Calculated properties

We ran PBEsol on silicon-doped wurtzite Al0.75Sc0.25N (6.25% of the cation sites) with 2.08% compensating cation vacancies ((0001) epitaxial film, biaxial strain of +2%, alloy modelled by one Al32Sc12Si3N48 SQS, spatially uniform P reversal passing through hexagonal BN-like layers) (remark: the same calculation in r2SCAN+rVV10 missed its lab check; real films switch at far lower fields) and found that its homogeneous-switching coercive field from the path's steepest slope, forward is 15.3 MV/cm and its intrinsic Ec from the steepest slope of the path (backward) is 15.7 MV/cm.

We ran PBEsol on ZrO2 (polar orthorhombic Pca2₁) doped with Ga on 12.5% of the cation sublattice and charge-balanced by vacancies on 3.12% of O sites ((111) layer under equibiaxial strain of +2%, one Zr28Ga4O62 special quasi-random cell, domain-wall-free switching through Pbcm with oxygen displaced across the cation layers) (remark: the same calculation in r2SCAN+rVV10 missed its lab check; the polar phase is strongly distorted; includes an atom's hop to another site; real films switch at far lower fields) and found that its homogeneous-switching coercive field from the path's steepest slope, forward is 12.7 MV/cm and its intrinsic Ec from the steepest slope of the path (backward) is 10.2 MV/cm.

When ferroelectric Pca21-phase Hf0.5Zr0.5O2 with uncompensated V_O (1.56% of O sites) ((111) film with εxx = εyy = -2% in the film plane, one Hf16Zr16O63 SQS supercell, homogeneous reversal, former spacer layers carrying the polarization afterwards and former polar layers acting as spacers) is calculated with PBEsol (remark: the same calculation in r2SCAN+rVV10 missed its lab check; real films switch at far lower fields), the homogeneous-switching coercive field from the path's steepest slope, forward is 11.2 MV/cm and the intrinsic Ec from the steepest slope of the path (backward) is 8.4 MV/cm.

When the wurtzite polymorph of Al0.67Sc0.33N with As substituting for 4.17 of every 100 anions (stress-free, single Al32Sc16N46As2 special quasirandom structure, collective polarization reversal through the hexagonal-BN-like intermediate) is calculated with LDA (remark: the same calculation in r2SCAN+rVV10 missed its lab check; real films switch at far lower fields), the homogeneous-switching coercive field from the path's steepest slope, forward is 25.7 MV/cm and the intrinsic Ec from the steepest slope of the path (backward) is 26.2 MV/cm.

When polar orthorhombic (Pca21) HfO2 with Ce on 12.5% of the cation sites ((001) film at +2% biaxial strain, one quasi-random Hf28Ce4O64 cell, uniform polarization reversal with oxygen crossing the cation planes, through Pbcm) is calculated with LDA (remark: the same calculation in r2SCAN+rVV10 missed its lab check; real films switch at far lower fields), the homogeneous-switching coercive field from the path's steepest slope, forward is 15.5 MV/cm and the intrinsic Ec from the steepest slope of the path (backward) is 15.5 MV/cm.

When polar orthorhombic (Pca21) Hf0.5Zr0.5O2 with Ba on 3.12% of the cation sites and compensating vacancies on 1.56% of the O sites ((111) film at -1% biaxial strain, one quasi-random Zr16Hf15BaO63 cell, uniform polarization reversal with oxygen crossing the cation planes, through Pbcm) is calculated with r2SCAN+rVV10 (remark: this method missed its lab check; real films switch at far lower fields), the homogeneous-switching coercive field from the path's steepest slope, forward is 16.8 MV/cm and the intrinsic Ec from the steepest slope of the path (backward) is 16.0 MV/cm.

We ran r2SCAN on HfO2 (polar orthorhombic Pca2₁) doped with Y on 6.25% of the cation sublattice and charge-balanced by vacancies on 1.56% of O sites ((111) layer under equibiaxial strain of -3%, one Hf30Y2O63 special quasi-random cell, domain-wall-free switching through Pbcm with oxygen displaced across the cation layers) (remark: the same calculation in r2SCAN+rVV10 missed its lab check; real films switch at far lower fields) and found that its homogeneous-switching coercive field from the path's steepest slope, forward is 16.3 MV/cm and its intrinsic Ec from the steepest slope of the path (backward) is 16.5 MV/cm.

When ZrO2 (polar orthorhombic, No. 29) doped with Sc and V on 6.25% and 6.25% of the cation sites respectively (unstressed, one Zr28Sc2V2O64 SQS, uniform polarization inversion, SA-type oxygen displacement across the cation planes, Pbcm structure on the path) is calculated with r2SCAN+rVV10 (remark: this method missed its lab check; real films switch at far lower fields), the homogeneous-switching coercive field from the path's steepest slope, forward is 10.1 MV/cm and the intrinsic Ec from the steepest slope of the path (backward) is 11.5 MV/cm.